DFT results

PET-OMat-S (machine-learned potential) run on Ir2MnTe6 in No. 12 finished: average volume per atom = 23.8 A^3/atom
optB88-vdW run on ordered ReS0.5Se1.5 in No. 2, two-dimensional crystal, layer count 1 finished: theoretical VBM–CBM gap = 1.35 eV
DFT-r2SCAN run on MgAuCuO4 in No. 74, point defect Na(Mg), 1 out of 4 finished: substitution energy = 3.42 eV
DFT-r2SCAN run on ordered Ba0.8Ca0.2Te in No. 166, (11-20) face, film 9.6 angstroms in thickness finished: E_vac − E_CBM = 2.31 eV
DFT-PBEsol run on TlCdCrCl6 in No. 149, (11-20) face, film 13.0 angstroms in thickness finished: ionization potential = 6.32 eV
DFT-r2SCAN run on Sc2RhZn in No. 123, (110) face, film 6.8 angstroms in thickness finished: specific surface energy = 1.47 J m⁻²
DFT (LDA) run on CaAu2In in No. 225, point defect Ga(Au), 1 out of 16 (remark: doubtful: it includes the strain energy of another functional's geometry) finished: substitution energy = 0.55 eV
optB88-vdW run on Pd3Cu2 in No. 123 (remark: doubtful: it includes the strain energy of another functional's geometry) finished: enthalpy of formation = -0.07 eV/atom